Computed values

According to DFT (r2SCAN), cubic ThAl2 (Fd-3m) has a real part of the relative permittivity at 633 nm of -11 and an optical dielectric constant (imaginary part, 633 nm) of 33.
At the DFT (r2SCAN) level, Ca2MgIn (Cmcm) shows a real part of the relative permittivity at 633 nm of -10 and an optical dielectric constant (imaginary part, 633 nm) of 12.
According to DFT (r2SCAN), orthorhombic TiPd3Sn (Cmcm) has a real part of the relative permittivity at 633 nm of 5.5 and an optical dielectric constant (imaginary part, 633 nm) of 21.
According to DFT (r2SCAN), Ba2NiPt3Sn4 (P-4m2) has a real part of the relative permittivity at 633 nm of -7.9 and an optical dielectric constant (imaginary part, 633 nm) of 13.
At the DFT (r2SCAN) level, tetragonal Sr2Pd3PtZn4 (P-4m2) shows a real part of the relative permittivity at 633 nm of -13 and an optical dielectric constant (imaginary part, 633 nm) of 15.
According to DFT (r2SCAN), orthorhombic Pd2Ga (Pnma) has a real part of the relative permittivity at 633 nm of -8.7 and an optical dielectric constant (imaginary part, 633 nm) of 20.
At the DFT (r2SCAN) level, tetragonal MgAu5Zn (P4/mmm) shows a real part of the relative permittivity at 633 nm of -20 and an optical dielectric constant (imaginary part, 633 nm) of 7.2.
According to DFT (r2SCAN), dhcp Co has a real part of the relative permittivity at 633 nm of -10 and an optical dielectric constant (imaginary part, 633 nm) of 31.
According to DFT (r2SCAN), tetragonal Zr4CrZn3 (P4/mmm) has a real part of the relative permittivity at 633 nm of 4.9 and an optical dielectric constant (imaginary part, 633 nm) of 23.
According to DFT (r2SCAN), monoclinic CuZn2In (P21/m) has a real part of the relative permittivity at 633 nm of -29 and an optical dielectric constant (imaginary part, 633 nm) of 31.
According to DFT (r2SCAN), MgTaPd2 (P4/mmm) has a real part of the relative permittivity at 633 nm of -7.8 and an optical dielectric constant (imaginary part, 633 nm) of 17.
According to DFT (r2SCAN), tetragonal Ti3RhP2 (P-4m2) has a real part of the relative permittivity at 633 nm of 0.40 and an optical dielectric constant (imaginary part, 633 nm) of 24.
At the DFT (r2SCAN) level, hexagonal BaZn2Al3 (P6/mmm) shows a real part of the relative permittivity at 633 nm of -9.2 and an optical dielectric constant (imaginary part, 633 nm) of 32.
According to DFT (r2SCAN), tetragonal CaCu2GaAl (P4/nmm) has a real part of the relative permittivity at 633 nm of -17 and an optical dielectric constant (imaginary part, 633 nm) of 13.
At the DFT (r2SCAN) level, hexagonal Sc3Ni2CuZn3 (P-62m) shows a real part of the relative permittivity at 633 nm of -0.50 and an optical dielectric constant (imaginary part, 633 nm) of 19.
According to r2SCAN+rVV10, Tl4N2Br5 (C2/m) has a real part of the relative permittivity at 633 nm of 3.8 and an optical dielectric constant (imaginary part, 633 nm) of 1.9.